Calculated properties

Calculations on Ba2AlO3Br (space group P4/nmm) with r2SCAN yield a formation energy from the elements of -3.0 eV atom⁻¹.
With mBEEF, we obtain for Na2UO3 (space group C2/m) (remark: doubtful: the cell isn't fully relaxed) a formation energy from the elements of -2.6 eV atom⁻¹.
Calculations on Sc2TaNbO8 (space group P2) with PBEsol yield a formation energy from the elements of -3.2 eV atom⁻¹.
Calculations on NbPt6Ga (space group P4/mmm) with r2SCAN yield a formation energy from the elements of -0.6 eV atom⁻¹.
With PBEsol, we obtain for V4WIr5 (space group P4/mmm) a formation energy from the elements of -0.5 eV atom⁻¹.
Calculations on Sn4C5 (space group C2/m) with WC (remark: doubtful: it includes the strain energy of another functional's geometry) yield a formation energy from the elements of 1.6 eV atom⁻¹.
With PBEsol+D3(BJ), we obtain for Au3NO3Se (space group R3c) (remark: doubtful: it includes the strain energy of another functional's geometry) a formation energy from the elements of 0.2 eV atom⁻¹.
Calculations on HfTi2S6 (space group C2/m) with SevenNet-l3i5 (machine-learned potential) yield a formation energy from the elements of -1.2 eV atom⁻¹.
With r2SCAN, we obtain for Ti3Ni3Si2Ge (space group P-6) a formation energy from the elements of -0.8 eV atom⁻¹.
With mBEEF, we obtain for K2CdTiO4 (space group I-4) (remark: doubtful: it includes the strain energy of another functional's geometry) a formation energy from the elements of -2.3 eV atom⁻¹.
Calculations on Mn3MoO6 (space group R-3) with r2SCAN yield a formation energy from the elements of -2.1 eV atom⁻¹.
With MACE-MPA-0 (machine-learned potential), we obtain for Ni7Hg (space group Fm-3m) a formation energy from the elements of 0.2 eV atom⁻¹.